First-principles data

rhombohedral InGaO<sub>3</sub> in R32 (+2% biaxial strain parallel to (0001), zero out-of-plane strain) was studied in DFT-PBEsol (remark: doubtful), where its reciprocal of the direction-averaged inverse hole effective mass equals 2.121 m₀.
rhombohedral Li<sub>8</sub>HfO<sub>6</sub> in R-3 (P = 2.5 GPa) was studied in DFT (r2SCAN), where its reciprocal of the direction-averaged inverse hole effective mass equals 1.331 m₀.
Within DFT-PBE, cubic LiLaHfTiO<sub>6</sub> in F-43m (P = 5 GPa) (remark: doubtful) is found to have a reciprocal of the direction-averaged inverse hole effective mass of 1.438 m₀.
tetragonal Ag<sub>2</sub>AlGaTe<sub>4</sub> in I-4 was studied in DFT (r2SCAN), where its reciprocal of the direction-averaged inverse hole effective mass equals 0.246 m₀.
Within DFT (r2SCAN), orthorhombic GaBO<sub>2</sub>S in Ima2 (+3.6% shear, axes [010] and [001]) (remark: doubtful) is found to have a reciprocal of the direction-averaged inverse hole effective mass of 2.842 m₀.
Within DFT-PBE, TiO<sub>2</sub>(B) (under uniaxial strain of +2% in the [010] direction) is found to have a reciprocal of the direction-averaged inverse hole effective mass of 3.600 m₀, an energy difference ΔE with respect to the unstrained lattice of 3.225 meV per atom and a uniaxial stress (tension positive) of 4.402 GPa. In the lab, unstrained TiO2 (anatase, I41/amd) shows a hole mass of 0.8 m_e.
Within DFT-PBEsol, trigonal LaYO<sub>3</sub> in P-3m1 is found to have a reciprocal of the direction-averaged inverse hole effective mass of 7.747 m₀.
Within DFT-PBEsol, tetragonal GeS2 in I-42d (-1.5% biaxial strain in the (110) plane, other dimensions held) is found to have a reciprocal of the direction-averaged inverse hole effective mass of 0.552 m₀, an energy difference ΔE with respect to the unstrained lattice of 2.748 meV per atom and an average of the two in-plane principal stresses (tension taken as positive) of -0.964 GPa.
Within DFT-PBEsol, HgMnTe2 in Cm is found to have a reciprocal of the direction-averaged inverse hole effective mass of 0.432 m₀ and a highest spin moment of any atom of 4.088 μB.
Within SCAN, hexagonal ordered Sn<sub>0.5</sub>Si<sub>0.5</sub>C in P6<sub>3</sub>mc is found to have a reciprocal of the direction-averaged inverse hole effective mass of 0.462 m₀.
Within DFT-PBE, monoclinic Bi<sub>2</sub>TaSbO<sub>8</sub> in Cm ((010) biaxial strain, ε = +1.5%) is found to have a reciprocal of the direction-averaged inverse hole effective mass of 1.489 m₀.
cubic ordered NaBr<sub>0.75</sub>Cl<sub>0.25</sub> in Pm-3m ((001) biaxial strain, ε = +1%) was studied in DFT-PBEsol, where its reciprocal of the direction-averaged inverse hole effective mass equals 1.018 m₀, its energy difference ΔE with respect to the unstrained lattice equals 0.335 meV per atom and its average of the two in-plane principal stresses (tension taken as positive) equals 0.506 GPa.